DFT results

α-Cl₃Mo, ultrathin sheet, 1-layer slab by DFT (LDA) -> magnetic moment 0.25 μB per atom
c-Si, substitutional B impurity (BSi), on 1 of 32 sublattice sites by DFT-PBE -> calculated widest gap near the Fermi level 0.546 eV, calculated gap between filled and empty levels 0.000 eV; vs measured: undoped Si (cubic, Fd-3m): band gap 1.12 eV (298 K)
Na₂NbO₆Ta (space group R-3, #148), (11-20) surface, slab thickness = 11.0 Å by DFT-PBEsol -> ionization energy 6.53 eV
Bi₂GeTe₄ (space group R-3m, #166), ultrathin sheet, number of layers: 2 by rev-vdW-DF2 -> cleavage energy 0.33 J/m²
AsIn₃NSb (space group P3m1, #156), substitutional Se on the As site (SeAs), on 1 of 4 sublattice sites by DFT-r2SCAN (remark: doubtful: it includes the strain energy of another functional's geometry) -> substitution energy -0.36 eV
Au₃K₂ (space group Immm, #71), (100) surface, slab thickness = 9.7 Å by DFT-r2SCAN -> work function 2.86 eV
rock-salt PbTe (space group Fm-3m), neutral Pb interstitial, 32-atom cell by DFT-PBE -> largest shift of a host atom 0.377 Å
WTe2, sheet by HSE06@PBE -> ionization energy 4.72 eV